DFT results

Pu3PO3 (space group R-3) by DFT (r2SCAN) => calculated band gap 0.00 eV
FrAuH3 (space group I4/mmm) by hybrid DFT (HSE06) => calculated band gap 3.77 eV